Computed values

orthorhombic GeO3Ti [Amm2] was studied in PBE, where its hole effective mass (harmonic mean over directions) equals 0.766 m_e.
cubic Cs2PtI6 (cesium hexaiodoplatinate(IV)) [Fm-3m] was studied in PBEsol (remark: doubtful), where its hole effective mass (harmonic mean over directions) equals 0.759 m_e.
Within r2SCAN+rVV10, KSb2NbO6 [P4mm] (remark: doubtful) is found to have a hole effective mass (harmonic mean over directions) of 6.022 m_e.
cubic barium metatitanate [Pm-3m] (uniaxially strained by -1% along [001]) was studied in GLLB-SC (remark: doubtful), where its hole effective mass (harmonic mean over directions) equals 0.709 m_e.
tetragonal CdGeO2 [P4mm] was studied in rev-vdW-DF2, where its hole effective mass (harmonic mean over directions) equals 1.134 m_e.
Within LDA, Mg6CdZnS8 [Cmmm] is found to have a hole effective mass (harmonic mean over directions) of 0.453 m_e.
Within TPSS, monoclinic Ge3Hf3N8 [Pm] (remark: doubtful) is found to have a hole effective mass (harmonic mean over directions) of 2.226 m_e.
Within PBEsol, tetragonal Al2LaLuO6 [I-42m] (uniaxially strained by +3.6% along [001]) is found to have a hole effective mass (harmonic mean over directions) of 0.916 m_e.
monoclinic CdPbS2 [Cm] was studied in PBEsol, where its hole effective mass (harmonic mean over directions) equals 0.978 m_e.
Within GLLB-SC, trigonal TiSiO4 (titanium orthosilicate) [P-3m1] is found to have a hole effective mass (harmonic mean over directions) of 1.597 m_e.
orthorhombic GeO6Si2 [C222] (biaxial ε∥ = -0.8%, (001) plane) was studied in PBEsol (remark: doubtful), where its hole effective mass (harmonic mean over directions) equals 2.658 m_e.
trigonal Ba3O9SrTa2 [P-3m1] (biaxial ε∥ = -4.5%, (0001) plane) was studied in GLLB-SC (remark: doubtful), where its hole effective mass (harmonic mean over directions) equals 1.445 m_e.